Compound; Symmetry; Case; Theory; Remark; Result
aqueous species Sr(C₆H₅O₇)(OH)(H₂O)₄²⁻; -; "square antiprismatic, singlet, ligand bound by 1 alcohol OH and 2 carboxyl O, protonated at coordinated alcohol O; ligand, in any protonation state: citrate"; ωB97M-V/SMD//B3LYP-D4 with 12 explicit outer waters; -; combined IAO charge of all outer-sphere H2O molecules -0.42 e
otherwise clean (110)-oriented AlSb surface; -; reaction H* + H* → H2(g) (recombinative desorption) at two bonded surface atoms (Al-H and Sb-H), in-plane supercell area 1.61 nm²; RPBE//r2SCAN+rVV10; r2SCAN+rVV10 missed its lab check on barriers; "activation energy E_a 0.89 eV; reverse reaction barrier relative to the adsorbed product state 1.00 eV"
hydroxylated monoclinic HfO2(-111), with 2.3 terminal OH, 2.3 bridging OH and 2.3 H2O per nm²; -; "O atom (bonded to C; accepting an H bond from O; one of 5 alike) of intact adsorbed Mo(CO)6, coverage 0.76 per nm²"; PBEsol ΔSCF on r2SCAN+rVV10 geometries; not checked against measurements; core-level O 1s binding-energy shift relative to O bonded to C in gaseous hexacarbonylmolybdenum -0.53 eV
O grain-boundary diffusion in the (202̄1)[12̄10] symmetric tilt GB of HCP Ru; -; -; RPBE; the same calculation in r2SCAN missed its lab check; "energy difference between substitutional O and the most stable state of O there 0.06 eV; energy of the O interstitial relative to the lowest-energy O configuration there 0.00 eV"
2H-AlN; -; substitutional K impurity at the Al site (KAl), net charge -1, electron spin 1/2, roughly Cs local symmetry; HSE06; -; "summed spin population Σρ(Al) 0.00 electrons; summed spin population Σρ(K) 0.05 electrons; summed spin population Σρ(N) 0.95 electrons"
clausthalite (PbSe); -; Pt in an interstitial position (Ptᵢ), μ_i = μ_i(pure element) for every species; r2SCAN+rVV10 with HSE06 band edges; "a lower state may be missing; not checked against measurements"; "E_form (E_F at midgap) 1.22 eV; stable charge state q at midgap E_F 0.00 e"
In-Ga-Zn oxide (amorphous, 1:2:1 metal atomic ratio); -; "Zn atom (bonded to 4 O; 3.25 Å from the defect) at an O vacancy (charge +2; the missing O was bonded to 2 Ga and 1 Zn; nearest metals Ga at 1.9 Å, Zn at 2.3 Å, Ga at 2.6 Å, Zn at 3.2 Å and Zn at 3.2 Å)"; LAK on r2SCAN geometries; "such values missed their lab check; a learned potential made the glass; the sign means little, as η is near 1"; ⁶⁷Zn NQCC (C_Q) 28.5 MHz
ordered Hf₀.₅Zr₀.₅O₂; #7; N–Y complex (NO–YZr), polar orthorhombic phase, Hf and Zr in alternate (001) planes, charge +3, spin 1/2, on the O site with 1 Hf and 2 Zr at a mean 2.11 Å, about C1 symmetry, nucleus: O with 2 Hf at 2.13 to 2.23 Å and 2 Zr at 2.15 to 2.36 Å, 2.54 Å from the atom with the most spin; PBEsol on HSE06 geometries; -; "isotropic part of the ¹⁷O hyperfine tensor -4.21 MHz; A_dip(¹⁷O) (A∥ = A_iso + 2A_dip) -3.25 MHz; nuclear quadrupole coupling constant of ¹⁷O -1.15 MHz; Voronoi spin population of the atom 0.020 electrons"